| crystal | space group | case | theory | remark | calculated electronic band gap [eV] | observed |
|---|---|---|---|---|---|---|
| Co2B (dicobalt boride) | I4/mcm | uniaxial strain ε = -1% along [110] | DFT (r2SCAN) | - | 0.00 | unstrained Co2B (I4/mcm): band gap = 0 eV (a metal, no gap) |
| HfAl12 | Fm-3m | - | hybrid DFT (HSE06) | - | 0.00 | - |
| CsNaOsO4 | I-4 | uniaxial strain ε = -1% along [001] | hybrid DFT (HSE06) | - | 2.40 | - |
| SnS2 (tin(IV) sulfide) | Fd-3m | - | PBEsol+D3(BJ) | - | 1.12 | SnS2 (berndtite, P-3m1): band gap = 2.1 eV |
| α-CF4 | C2/c | +1% biaxial strain in the (001) plane | rVV10 | - | 8.98 | - |
| CoZn | Pmmn | using the PdZn cell parameters | WC | - | 0.00 | - |
| CoPd4Zn | P4/mmm | P = 12 GPa | DFT (LDA) | - | 0.00 | - |
| HfRuGe | Pnma | - | DFT (PBEsol) | - | 0.00 | - |
| Nb6WPd | I4/mmm | - | r2SCAN+D3(BJ)-ATM | - | 0.00 | - |
| IrPtAg2Al4 | P4mm | -1.5% uniaxial strain along [100] | DFT (PBEsol) | - | 0.00 | - |
| C3H3BrN2O3 | P21/m | P = 6 GPa | HSE06+D3 | - | 3.80 | - |
| Al6NP4As | P3m1 | - | hybrid DFT (HSE06) | - | 1.00 | - |
| Mg2SbP3 | Cmc21 | - | DD-r2SCANH | - | 1.63 | - |
| Mn2GeAl | P4/mmm | - | DFT (r2SCAN) | - | 0.00 | - |
| Ba2UZnO6 | Fm-3m | +4.5% (001) biaxial strain | hybrid DFT (HSE06) | - | 3.54 | - |
| Ti7Sn | I4/mmm | on the lattice of V7Sn | hybrid DFT (HSE06) | - | 0.00 | - |
| CaSeO3 (calcium selenite) | P21/c | +1.5% (010) biaxial strain | hybrid DFT (HSE06) | - | 5.77 | - |
| BaCuAlF6 | P312 | P = 1.5 GPa | mTASK | - | 3.31 | - |
| MgHf2B6 | P6/mmm | - | DFT (PBEsol) | - | 0.00 | - |
| Ru2NiCuAl6 | Amm2 | - | hybrid DFT (HSE06) | - | 0.00 | - |
| C26H18N4Ni | Cmc21 | - | revPBE0 | doubtful: the k-mesh, or the interpolation on it, may be too coarse | 2.81 | - |
| CaMg5InGa | C2/c | using the CaMg5AlGa cell parameters | hybrid DFT (HSE06) | - | 0.00 | - |
| Ba3GeS4 | P4/mmm | - | hybrid DFT (HSE06) | - | 1.93 | - |
| LiAlSiGeO6 | P2 | +0.5% biaxial strain in the (010) plane | PBE0 | - | 7.01 | - |